First-principles data

According to HSEsol, GaRh₂Mn in Fm3̄m, no. 225 (-1.5% uniaxial deformation along [001]) has a calculated bandgap energy of 0.0 eV.
At the HSE06 level, BaTe in Pm-3m shows a calculated bandgap energy of 1.5 eV.
At the HSE06 level, SrCaNCl in R3m shows a calculated bandgap energy of 3.2 eV.
At the r2SCAN level, magnesium nitride chloride in R3̄m, no. 166 shows a calculated bandgap energy of 3.1 eV.
According to PBEsol, Ni₂Ti in Fd3̄m, no. 227 (-0.8% uniaxial deformation along [001]) has a calculated bandgap energy of 0.0 eV.
According to HSE06, Al₂NP in Pmc2₁, no. 26 has a calculated bandgap energy of 1.4 eV.
According to vdW-DF3-opt2, Li2BaP2 in I4/mmm has a calculated bandgap energy of 0.2 eV.
At the HSEsol level, CsCl-type AlY shows a calculated bandgap energy of 0.0 eV.